indium gallium oxide (amorphous, 3 In per 1 Ga), In atom (bonded to 6 O; 3.86 Å from the defect) at interstitial H (charge +1; as a hydroxyl; nearest metals In at 2.6 Å, In at 2.6 Å, Ga at 2.8 Å, In at 2.8 Å and In at 3.2 Å); r2SCAN meta-GGA (remark: such values missed their lab check, which had only other elements; a learned potential made the glass; includes a lasting rearrangement of the glass; the sign means little, as η is near 1); quadrupole coupling C_Q of ¹¹⁵In: -114 MHz; field-gradient asymmetry η: 0.92
a-InGaZnO (In:Ga:Zn = 4:2:3), In atom (bonded to 6 O; 3.80 Å from the defect) at an O vacancy holding one H (charge +1; as H on metal; the missing O was bonded to 2 In and 1 Zn; nearest metals In at 2.0 Å, Zn at 2.1 Å, In at 2.1 Å, Ga at 3.5 Å and In at 3.5 Å); LAK on r²SCAN geometries (remark: such values missed their lab check, which had only other elements; a learned potential made the glass); quadrupole coupling C_Q of ¹¹⁵In: -104 MHz
a-InGaZnO (In:Ga:Zn = 2:3:1), In atom (with a share of the trapped electrons; neighbours O at 2.08, 2.15 and 2.20 Å; nearest metal Ga at 2.75 Å; 1.77 Å from the defect) at an O vacancy (charge 0; the missing O was bonded to 1 In and 3 Ga; nearest metals In at 1.8 Å, Ga at 2.0 Å, Ga at 2.3 Å, Ga at 2.3 Å and Zn at 3.5 Å); HSE06 on r²SCAN geometries (remark: such values missed their lab check, which had only other elements; a learned potential made the glass); quadrupole coupling C_Q of ¹¹⁵In: -309 MHz; field-gradient asymmetry η: 0.70
a-InGaZnO4 (low density, 5.53 g/cc), In atom (bonded to 6 O; 3.85 Å from the defect) at an O vacancy holding two H (charge 0; as two H on metals; the missing O was bonded to 1 In, 1 Ga and 1 Zn; nearest metals Zn at 2.6 Å, In at 2.6 Å, Ga at 2.7 Å, Zn at 2.9 Å and Zn at 3.2 Å); HSE06 on r²SCAN geometries (remark: such values missed their lab check, which had only other elements; a learned potential made the glass); quadrupole coupling C_Q of ¹¹⁵In: -231 MHz
indium zinc oxide (amorphous, 5 In per 1 Zn), In atom (bonded to 6 O at 2.12 to 2.31 Å), undefected host, quenched structure no. 2; r²SCAN with semicore states (remark: such values missed their lab check, which had only other elements; a learned potential made the glass); quadrupole coupling C_Q of ¹¹⁵In: -98 MHz
indium gallium oxide (amorphous, 1 In per 1 Ga), In atom (bonded to 5 O; 3.75 Å from the defect) at an O vacancy holding one H (charge +1; as H on metal; the missing O was bonded to 2 In and 1 Ga; nearest metals Ga at 1.7 Å, In at 2.1 Å, In at 2.8 Å, Ga at 3.1 Å and Ga at 3.2 Å); LAK on r²SCAN geometries (remark: such values missed their lab check, which had only other elements; a learned potential made the glass); quadrupole coupling C_Q of ¹¹⁵In: -160 MHz
a-InGaZnO (In:Ga:Zn = 10:1:1), In atom (bonded to 5 O; 3.96 Å from the defect) at an O vacancy (charge +2; the missing O was bonded to 2 In, 1 Ga and 1 Zn; nearest metals Zn at 1.9 Å, In at 2.3 Å, In at 2.5 Å, Ga at 2.5 Å and Ga at 3.6 Å); r2SCAN meta-GGA (remark: such values missed their lab check, which had only other elements; a learned potential made the glass); quadrupole coupling C_Q of ¹¹⁵In: 242 MHz; field-gradient asymmetry η: 0.31
a-InGaZnO (In:Ga:Zn = 4:1:1), In atom (bonded to 6 O; 3.10 Å from the defect) at interstitial H (charge +1; as a hydroxyl; nearest metals In at 2.5 Å, In at 2.6 Å, In at 2.8 Å, Ga at 3.1 Å and In at 3.1 Å); HSE06 on r²SCAN geometries (remark: such values missed their lab check, which had only other elements; a learned potential made the glass); quadrupole coupling C_Q of ¹¹⁵In: -147 MHz
a-InGaZnO (In:Ga:Zn = 2:1:1), In atom (bonded to 6 O; 3.58 Å from the defect) at an O vacancy (charge +2; the missing O was bonded to 1 In and 2 Ga; nearest metals In at 2.1 Å, Ga at 2.6 Å, Ga at 2.7 Å, Zn at 3.2 Å and In at 3.3 Å); LAK on r²SCAN geometries (remark: such values missed their lab check, which had only other elements; a learned potential made the glass); quadrupole coupling C_Q of ¹¹⁵In: 122 MHz
amorphous In-Ga-Zn oxide (In:Ga:Zn = 5:1:3), In atom (bonded to 6 O; 2.64 Å from the defect) at interstitial H (charge +1; as a hydroxyl; nearest metals Zn at 2.4 Å, In at 2.6 Å, Ga at 2.6 Å, In at 2.8 Å and In at 3.1 Å); r2SCAN meta-GGA (remark: such values missed their lab check, which had only other elements; a learned potential made the glass); quadrupole coupling C_Q of ¹¹⁵In: 174 MHz; field-gradient asymmetry η: 0.60
a-InGaZnO (In:Ga:Zn = 2:2:1), In atom (bonded to 6 O at 2.01 to 2.57 Å), undefected host, quenched structure no. 7; LAK on r²SCAN geometries (remark: such values missed their lab check, which had only other elements; a learned potential made the glass); quadrupole coupling C_Q of ¹¹⁵In: -375 MHz
a-InGaZnO (In:Ga:Zn = 3:2:1), In atom (with a share of the trapped electrons; neighbours O at 2.16, 2.28, 2.31 and 2.38 Å; nearest metal In at 2.89 Å; 5.52 Å from the defect) at interstitial H (charge -1; as a hydroxyl; nearest metals Ga at 2.3 Å, Zn at 2.5 Å, Ga at 2.6 Å, In at 2.8 Å and In at 2.8 Å); LAK on r²SCAN geometries (remark: such values missed their lab check, which had only other elements; a learned potential made the glass; metals trap two of the electrons, and in HSE06 such forms are almost never as stable as charge +1; includes a lasting rearrangement of the glass); quadrupole coupling C_Q of ¹¹⁵In: -314 MHz; field-gradient asymmetry η: 0.57
indium zinc oxide (amorphous, 1 In per 1 Zn), In atom (with a share of the trapped electrons; neighbours O at 2.13, 2.15 and 2.25 Å; nearest metal Zn at 2.82 Å; 5.15 Å from the defect) at an O vacancy holding one H (charge -1; as H on metal; the missing O was bonded to 2 In and 1 Zn; nearest metals In at 1.9 Å, Zn at 2.1 Å, In at 2.2 Å, In at 3.2 Å and Zn at 3.6 Å); LAK on r²SCAN geometries (remark: such values missed their lab check, which had only other elements; a learned potential made the glass; the structure isn't a minimum in HSE06; it may ionize in a larger cell; metals trap two of the electrons, and in HSE06 such forms are almost never as stable as charge +1); quadrupole coupling C_Q of ¹¹⁵In: 344 MHz; field-gradient asymmetry η: 0.88
amorphous form of In2O3, In atom (bonded to 5 O at 2.04 to 2.36 Å), undefected host, quenched structure no. 1; r²SCAN with semicore states (remark: such values missed their lab check, which had only other elements; a learned potential made the glass); quadrupole coupling C_Q of ¹¹⁵In: -295 MHz
a-InGaZnO (In:Ga:Zn = 1:1:2), In atom (bonded to 6 O at 2.04 to 2.30 Å), undefected host, quenched structure no. 2; r2SCAN meta-GGA (remark: such values missed their lab check, which had only other elements; a learned potential made the glass); quadrupole coupling C_Q of ¹¹⁵In: -300 MHz; field-gradient asymmetry η: 0.59
a-InGaZnO (In:Ga:Zn = 3:1:2), In atom (bonded to 5 O; 3.66 Å from the defect) at an O vacancy holding one H (charge -1; as H on metal; the missing O was bonded to 2 In and 1 Ga; nearest metals In at 2.0 Å, In at 2.3 Å, Ga at 2.4 Å, Ga at 3.0 Å and Zn at 3.5 Å); r2SCAN meta-GGA (remark: such values missed their lab check, which had only other elements; a learned potential made the glass; metals trap two of the electrons, and in HSE06 such forms are almost never as stable as charge +1); quadrupole coupling C_Q of ¹¹⁵In: -344 MHz; field-gradient asymmetry η: 0.49